Crystal, Symmetry, Theory, Result
tetragonal HfPdPt6, P4/mmm, r2SCAN, average Hf Bader charge 2.01 e; average Pd Bader charge 0.13 e; average Pt Bader charge -0.36 e
RbCd2ScBr8, C2/m, HSE06, theoretical bandgap 3.58 eV
tetragonal La3Ta2O2N5, I4/mmm, r2SCAN, conduction-band density-of-states effective mass 0.61 m_0; effective density of states at the conduction band edge at room temperature 1.2e+19 cm⁻³; E_CB2 − E_CB1 0.15 eV; effective hole mass 0.99 m_0; hole density-of-states effective mass 2.8 m_0; NV (300 K) 1.2e+20 cm⁻³
Pd8AsTe2, C2/m, r2SCAN, per-atom electron population of the occupied Pd(4d) states 9.3; DOS-weighted average of E − EF over occupied Pd 4d states -2.96 eV; per-atom electron population of the occupied As(4s) states 1.6; DOS-weighted average of E − EF over occupied As 4s states -12.20 eV; per-atom electron population of the occupied As(4p) states 3.4; DOS-weighted average of E − EF over occupied As 4p states -4.89 eV
RuRhPt, Imm2, r2SCAN, volume 14.1 Å3/atom
tetragonal ThFeAsN, P4/nmm, r2SCAN, average volume of thorium atoms by Bader partitioning 20.1 Å³; average volume of iron atoms by Bader partitioning 13.4 Å³; average volume of arsenic atoms by Bader partitioning 25.5 Å³; average volume of nitrogen atoms by Bader partitioning 13.5 Å³
tetragonal PaRuRh2H, P4/mmm, r2SCAN, ΔHf -0.63 eV atom⁻¹
monoclinic NaCuCrSe3, P2_1/m, r2SCAN, average volume of sodium atoms by Bader partitioning 10.0 Å³; average volume of copper atoms by Bader partitioning 12.6 Å³; average volume of chromium atoms by Bader partitioning 10.6 Å³; average volume of selenium atoms by Bader partitioning 30.6 Å³
C12H20N2O5, P-1, r²SCAN+rVV10, m* of holes at 27° from the a-axis 8.6 m_0; hole eff. mass (6° from [101]) 28 m_0
monoclinic Tl3CrNp2Te6, C2/m, r²SCAN+rVV10, local magnetic moment on Cr 3.39 Bohr magnetons; local magnetic moment on Np 3.80 Bohr magnetons
MnFeSiO4, Pnma, r²SCAN+U, "Pugh ratio (K/G) 2.68; longitudinal sound velocity 6.90 km/s; transverse sound velocity 3.45 km/s; Debye sound velocity vD 3.87 km/s; Debye temperature 513 K; κL,min 1.5 W/(m K)"
rhombohedral SrCa2YAu4, R-3m, r2SCAN, ρλ along the worst axis 15.8 ×10⁻¹⁶ Ω m²
orthorhombic HfGeSe4, Cmc2_1, r²SCAN + spin-orbit coupling, hole-band spin splitting 0.00 meV; valence-band spin-splitting constant 0.07 eV Å; energy separation of the spin-split conduction bands 6 meV; conduction band spin splitting parameter αc 0.17 eV Å
Ba2RhO3F, P4/nmm, r2SCAN, B0 97 GPa
orthorhombic MgCrF5, P2_12_12_1, r²SCAN+U, me* 9.80 m_0
rhombohedral ZnInF6, R-3, r2SCAN, nearest-neighbour Zn–F distance 1.93 angstrom; nearest-neighbour In–F distance 2.08 angstrom
scheelite-type CaMoO4, I41/a, r2SCAN, conduction-band density-of-states effective mass 3.0 m_0; effective density of states at the conduction band edge at room temperature 1.3e+20 cm⁻³; E_CB2 − E_CB1 0.22 eV; effective hole mass 3.1 m_0; hole density-of-states effective mass 6.1 m_0; NV (300 K) 3.7e+20 cm⁻³
cubic AgIn5S8, F-43m, r²SCAN shifted to the HSE06 gap, α_dir(589 nm) 0.82 per μm; ideal solar cell efficiency for a 0.5 μm thick absorber with direct absorption only 16.4 %
monoclinic Ca2PaScBi4, P2/m, r²SCAN+rVV10 shifted to the HSE06 gap, zero-frequency electronic refractive index 4.34; high-frequency dielectric constant ε∞ 18.8; refractive index n (λ = 589 nm) 3.29; long-wavelength birefringence 0.523; birefringence (λ = 589 nm) 0.642; direct optical absorption onset E_onset at 1 μm⁻¹ 0.67 eV
tetragonal Hf5MoFe4, P4/mmm, r2SCAN, intraband plasma frequency 3.82 eV; Fermi-surface rms average of vF 3.86 ×10⁵ m/s; figure of merit ρ0λ 14.2 ×10⁻¹⁶ Ω m²; min. plasma freq. 1.97 eV; maximum Drude plasma frequency 4.46 eV; ρ0λ along the best axis 10.4 ×10⁻¹⁶ Ω m²
hexagonal Sc3Zr3RhTe2, P-62m, r2SCAN, imaginary part of the dielectric constant due to interband transitions at 3 eV 12; imaginary part of the dielectric constant due to interband transitions at 5 eV 6.8
Na2UF6, P321, r²SCAN+U, "Pugh ratio (K/G) 2.79; longitudinal sound velocity 3.89 km/s; transverse sound velocity 1.92 km/s; Debye sound velocity vD 2.15 km/s; Debye temperature 275 K; κL,min 0.79 W/(m K)"
rhombohedral TiP2S6, R3, r²SCAN+rVV10, "Pugh ratio (K/G) 1.45; longitudinal sound velocity 4.22 km/s; transverse sound velocity 2.53 km/s; Debye sound velocity vD 2.80 km/s; Debye temperature 297 K; κL,min 0.66 W/(m K)"
tetragonal SrCa2MgNi, P4/mmm, r2SCAN, local magnetic moment on Sr 0.13 Bohr magnetons; local magnetic moment on Ni 0.24 Bohr magnetons
tetragonal WPt9Cu2, P4/mmm, r2SCAN, real part of the dielectric function at 633 nm -17; imaginary part of the dielectric constant at a wavelength of 633 nm 34
LuMn2Ge2, I4/mmm, r2SCAN, Lu-5d N(EF) per eV per Lu atom 0.51; Lu-4f N(EF) per eV per Lu atom 0.003; Mn-3d N(EF) per eV per Mn atom 0.95; Ge-4s N(EF) per eV per Ge atom 0.019; Ge-4p N(EF) per eV per Ge atom 0.18
orthorhombic GeO, Pca2_1, GW (G0W0 from r²SCAN), theoretical bandgap 3.33 eV
orthorhombic Ta6VW5, Immm, r2SCAN, volume 16.7 Å3/atom
tetragonal CaGaSn2, I4/mmm, r2SCAN, per-atom electron population of the occupied Ga(4s) states 1.7; DOS-weighted average of E − EF over occupied Ga 4s states -5.18 eV; per-atom electron population of the occupied Ga(4p) states 1.9; DOS-weighted average of E − EF over occupied Ga 4p states -2.90 eV; per-atom electron population of the occupied Sn(5s) states 1.5; DOS-weighted average of E − EF over occupied Sn 5s states -6.94 eV
monoclinic K2NaPuF6, P2_1/c, r²SCAN+U, average volume of potassium atoms by Bader partitioning 19.7 Å³; average volume of sodium atoms by Bader partitioning 8.2 Å³; average volume of plutonium atoms by Bader partitioning 18.9 Å³; average volume of fluorine atoms by Bader partitioning 17.7 Å³
hexagonal Sc2TeS, P6_3/mmc, r2SCAN, electric field gradient (EFG) Vzz at scandium nuclei -0.24 ×10²¹ V/m²; asymmetry parameter η of the Sc EFG tensor 0.00; Sc quadrupolar coupling magnitude 1.26 MHz; highest NQR transition frequency for Sc 0.270 MHz; electric field gradient (EFG) Vzz at tellurium nuclei 7.37 ×10²¹ V/m²; asymmetry parameter η of the Te EFG tensor 0.00
triclinic Na2Nb4O7(SeO3)4, P-1, r2SCAN, me* 2.80 m_0